First-principles data

gaseous W(OH)4⁺, doublet, cation of: tetrahydroxotungsten | ωB97X-D3(BJ) | ZPE: 1.447 eV
CH$_4$ adsorbed on Al$_3$Sc(111) exposing both Al and Sc atoms | detailed balance with unit sticking on r2SCAN+rVV10//rev-vdW-DF2 (remark: the same calculation in rev-vdW-DF2 missed its lab check on binding energies) | log10 of the desorption rate constant in s⁻¹ at 200 °C: 11.3 | log10 of the desorption rate constant in s⁻¹ at 300 °C: 11.5 | log10 of the desorption rate constant in s⁻¹ at 400 °C: 11.6
OH-terminated amorphous TiO$_2$ (4.1 OH nm⁻²), tetrakis(dimethylamido)hafnium adsorbed on a full inhibitor layer of acetic acid (bound by AcOH + OH* → C2H3O2* + H2O; 4.1 per nm²), 1.46 nm² cell | r2SCAN+rVV10 (remark: not checked against measurements; one patch of a glass that a learned potential made) | ΔE$_{ads}$ for the molecularly adsorbed state (negative = stable): -0.95 eV
monoclinic HfO$_2$ (space group P2$_1$/c, monoclinic), copper interstitial migration, path: the lowest for long-range travel, charge +2 | r2SCAN (remark: a rival form or path lies close; not checked against measurements) | migration volume (positive if pressure raises the barrier): 6.4 Å^3
gaseous Zr(NMe2)3⁻, singlet, anion of: tris(dimethylamido)zirconium | ωB97X-D3(BJ) (remark: more diffuse functions might bind the anion more) | ZPE: 6.594 eV
opening of the adsorbed cyclo[CCHCHCHCH] ring into CHCHCHCCH* on Al-terminated RuAl(100) | rev-vdW-DF2 | C···C distance in the TS, breaking bond: 2.43 Å | ν‡ (magnitude of the imaginary frequency, fixed slab): 320 cm^-1 | net QTAIM charge on the adsorbate in the transition state: -2.03 e | ZPE(TS) − ZPE(reactant state): -0.11 eV
an isolated pair of neutral C and Xe atoms, lowest electronic state found, positive if the Xe end is positive | scalar-relativistic r2SCAN | dipole moment at R = 0.45 Å: 2.59 D | dipole moment at R = 0.5 Å: 3.02 D | dipole moment at R = 0.6 Å: -1.79 D | dipole moment at R = 0.7 Å: -2.03 D | dipole moment at R = 0.8 Å: -2.11 D | dipole moment at R = 0.9 Å: -0.83 D
α-cristobalite SiO2(101) with 4.9 single silanols per nm², etch step (*CH2)(*O)2SiF + H2O(g) → (*CH2)(*O)SiF(OH) + *OH (H2O breaking the Si-O back bond; CH2 in place of one of the site's O neighbours), 1.63 nm² cell | r2SCAN+rVV10 | vacuum-aligned HOMO level of the starting slab: -8.19 eV | pre-reaction lowest unoccupied energy level of the slab with respect to vacuum: -1.49 eV | Δμ$_z$ per cell (TS − initial surface, z pointing out of the surface): 0.27 e Å
InAs (space group P6$_3$mc, hexagonal), Holt IDB on the (10$\bar{1}$0) plane, after sliding sideways from the ideal structure | r2SCAN | expansion normal to the fault plane: 0.078 Å
cubic zinc-blende GaN with 16.7% of the cations substituted by B, stress-free, one quasi-random Ga40B8N48 cell | PBEsol (remark: not checked against measurements) | a lattice parameter: 4.349 Å
gas-phase reaction GeMe4 + H2O → GeMe3(OH) + CH4 | transition-state theory on PBE0-D3(BJ) (remark: not checked against measurements; the barrier from the reactants' complex may be much higher) | log10(k$_{obs}$/s⁻¹) under pseudo-first-order conditions, 100 Pa co-reactant, 200 °C: -18.7 | log10(k$_{obs}$/s⁻¹) under pseudo-first-order conditions, 100 Pa co-reactant, 300 °C: -14.8 | log10(k$_{obs}$/s⁻¹) under pseudo-first-order conditions, 100 Pa co-reactant, 400 °C: -12.1
the reaction CH2OH* → CH2* + OH* on Al-terminated θ-CuAl2(001) | optB88-vdW//rev-vdW-DF2 (remark: the same calculation in rev-vdW-DF2 missed its lab check) | activation barrier relative to the adsorbed reactant: 0.48 eV
Si, carbon at a substitutional site complexed with hydrogen at an interstitial site, charge 0, C3v symmetry, atom: the defect's H, with 1 C as neighbours | r2SCAN | on-site force constant along the stiffest axis (all other atoms fixed): 22.2 eV/Å² | on-site force constant along the intermediate principal axis (all other atoms fixed): 3.08 eV/Å² | self-force constant along the softest principal axis with the rest of the lattice frozen: 3.07 eV/Å² | E$_{ZP}$(H) − E$_{ZP}$(D) in the harmonic approximation: 75 meV
CH$_3$N(CH)CH$_2$CN(CH$_3$)CH$_3$* + O* → CH$_3$N(C)CH$_2$CN(CH$_3$)CH$_3$* + OH* on Ni(111) | harmonic transition-state theory on RPBE//rev-vdW-DF2 (remark: a lower path, on which other bonds change too, may exist) | 200 °C forward rate constant per site at unit coverages, log10(k/s⁻¹): 2.7 | 300 °C forward rate constant per site at unit coverages, log10(k/s⁻¹): 4.6 | 400 °C forward rate constant per site at unit coverages, log10(k/s⁻¹): 6.0 | lg(k$_{rev}$/s⁻¹) at 300 °C, site-normalised, unit coverages: 0.4
CaPd$_5$ (space group P6/mmm, hexagonal), r2SCAN structure | LAK + Boltzmann transport with a constant relaxation time (remark: the same calculation in r2SCAN missed its lab check on Hall coefficients for a constant mean free path; the mean Hall coefficient's sign depends on the scattering that is assumed) | ordinary Hall effect (OHE) coefficient in a weak a-axis magnetic field at 295 K (negative for electrons): -1.64 ×10⁻¹⁰ m³/C | normal Hall coefficient at 295 K in a weak magnetic field parallel to c (negative for n-type conduction): 0.203 ×10⁻¹⁰ m³/C | orientation-averaged normal Hall coefficient at 295 K (low field, negative for n-type conduction): -1.02 ×10⁻¹⁰ m³/C
Cl-adsorbed cubic TaN(100) (θ = 10.4 Cl/nm², initially adsorbate-free surface), removal of one surface atom as TaCl5(g), 0.77 nm² cell | RPBE//r2SCAN+rVV10 (remark: not checked against measurements; a rebuilt layer, which a real surface needn't reach; an upper bound; r2SCAN+rVV10's magnetism here may be an artefact; the slab may be too thin; the starting surface has a lower form) | energy of removal at the most favourable site found, using surface ligands where any are needed: 0.29 eV
β-Ga2O3 (space group C2/m), As on Ga's site, charge 0, on the Ga site with 6 O at 1.94 to 2.07 Å, atom: O with 2 Ga at 1.86 to 2.04 Å and 1 As at 1.91 Å, 1.9 Å from the defect | HSE06 ΔSCF on r2SCAN geometries (remark: such values missed their lab check) | O 1s core-level shift relative to the same site in the perfect crystal: 0.32 eV | O 1s core-level binding energy shift relative to the average over O sites in the perfect crystal: 0.09 eV
amorphous Al2O3 with 7.2 OH per nm², reaction O-[C3H9Si]* + Hf(NMe2)4 → O-Hf(NMe2)3* + [C3H9Si]NMe2 (Hf(NMe2)4 = tetrakis(dimethylamido)hafnium) at a full inhibitor layer of (dimethylamino)trimethylsilane (bound by SiMe3(NMe2) + H* → SiC3H9* + C2H7N; 2.7 per nm²), less one molecule per cell,, 1.11 nm² cell, gas at 10 Pa | transition-state theory on ωB97M-V//r2SCAN+rVV10 (remark: not checked against measurements; one patch of a glass that a learned potential made; the slab has a lower form; with estimated vibrations) | log10 of the surface reaction rate constant relative to the adsorbed state, k in s⁻¹, T = 250 °C: -0.9
Nb$_3$Al (space group Pm$\bar{3}$n, cubic), nitrogen at an interstitial site | LAK + defect scattering theory (remark: not checked against measurements; the lattice has imaginary phonons in one or more functionals; may not be converged with the cell's size; may depend on the cell's size) | specific residual resistivity (dilute limit): 59.5 μΩ cm per at.%
single Cu adatom on the Co_0.75Zr_0.25 top layer of Co(0001) | transition-state theory on RPBE (remark: not checked against measurements; the added element's arrangement is assumed) | site-to-site jump frequency per path along the easiest direction at 25 °C: 540 s⁻¹ | site-to-site jump frequency per path along the easiest direction at 100 °C: 52000 s⁻¹ | site-to-site jump frequency per path along the easiest direction at 250 °C: 9.3e+06 s⁻¹ | site-to-site jump frequency per path along the easiest direction at 400 °C: 1.7e+08 s⁻¹
a-InGaZnO$_4$ at a low density of 4.75 g/cm³, In atom (bonded to 5 O; to 6 O without the defect; 2.62 Å from the defect) at an O vacancy holding two H (charge +2; as one H on metal and a hydroxyl; the missing O was bonded to 2 In, 1 Ga and 1 Zn; nearest metals Zn at 2.0 Å, Ga at 2.1 Å, In at 2.6 Å, In at 2.7 Å and Ga at 3.3 Å) | HSE06 on r2SCAN geometries (remark: such values missed their lab check, which had only other elements; a learned potential made the glass; the sign means little, as η is near 1) | C_Q(¹¹⁵In): 227 MHz
GaAs (F-43m) with Se replacing 3.7% of the As atoms (8.1×10²⁰ cm⁻³), periodic array of neutral dopants, at the undoped r2SCAN lattice, no spin-orbit coupling | LAK on r2SCAN geometries (remark: not checked against measurements) | number of free electrons per dopant atom: 1
amorphous WO3 with 4.1 OH per nm² (a model of tungsten's native oxide), reaction OH* + aniline → NHPh* + H2O, 1.46 nm² cell | ωB97M-V//r2SCAN+rVV10 (remark: not checked against measurements; one patch of a glass that a learned potential made) | reaction energy from the separated reactants to the separated products: -0.03 eV | overall reaction energy, separated reactants to separated products (annealed surface): -0.12 eV
TiN (space group Fm-3m), free-standing 0.75 nm thick (110) film, 5 atomic layers | RPBE on rescaled r2SCAN geometries (remark: this method missed its lab check on elements' work functions) | WF: 2.89 eV